Computed values

InGaZnO4 in the amorphous state, O atom (bonded to 1 In, 1 Ga and 1 Zn; to 1 In, 1 Ga and 2 Zn without the defect; 1.64 Å from the defect) at interstitial H (charge +1; as a hydroxyl; nearest metals Zn at 2.3 Å, Zn at 2.4 Å, Zn at 2.5 Å, In at 2.5 Å and In at 2.7 Å); DFT-r2SCAN (remark: such values missed their lab check; a learned potential made the glass); quadrupole coupling C_Q of ¹⁷O: 2.37 MHz; field-gradient asymmetry η: 0.78